When N on P's site next to P on In's site in zinc-blende InP (F-43m) (charge 0) is calculated with r²SCAN (remark: such values missed their lab check, which had only other elements; one k-point can split like atoms by about 0.3 eV), the ΔE_B(P 2p) w.r.t. perfect bulk (initial-state approx., 1 atom, 1.5 Å from defect center) is 1.52 eV, the In 3d core-electron binding energy shift ΔCEBE referenced to defect-free bulk (initial-state model, mean of 3 atoms at a distance of 2.9 Å from the defect centre) is -0.35 eV, the P 2p core-electron binding energy shift ΔCEBE referenced to defect-free bulk (initial-state model, mean of 3 atoms at a distance of 3.2 Å from the defect centre) is 0.66 eV, the In 3d core-electron binding energy shift ΔCEBE referenced to defect-free bulk (initial-state model, mean of 5 atoms at a distance of 4.3 Å from the defect centre) is 0.21 eV and the P 2p core-electron binding energy shift ΔCEBE referenced to defect-free bulk (initial-state model, mean of 3 atoms at a distance of 5.1 Å from the defect centre) is -0.21 eV.